We ran r2SCAN ΔSCF on a Ti atom (bonded to 5 N at 1.99 to 2.25 Å and 1 O at 2.06 Å; bonded to the added N; in the electrode's outer plane) at interstitial N (1.2 Å outside the electrode's outer plane) in a stack of amorphous HfO2 capacitor with TiN(001) electrodes and 5.2 excess O atoms per nm² (remark: atoms' shifts narrowly missed their lab check; one small model of the interface; the stack has a lower, rebuilt form; includes a wider rearrangement of the stack) and found that its defect-induced shift in the Ti 2p binding energy of the same atom is -0.33 eV.
When the N–N complex (NO–NO) in anatase TiO2 (space group I41/amd) (charge +2, atom: Ti with 4 O at 1.87 to 1.91 Å and 2 N at 1.99 to 2.14 Å, 2.0 Å from the defect) is calculated with r2SCAN ΔSCF (remark: such values missed their lab check, which had only other elements), the Ti 2p core-level shift (CLS) referenced to the ideal bulk crystal is -0.68 eV, the Ti 2p BE shift due to initial-state effects, relative to the perfect lattice is -0.60 eV and the ΔE_B(Ti 2p) due to final-state effects (vs. the pristine host) is -0.08 eV.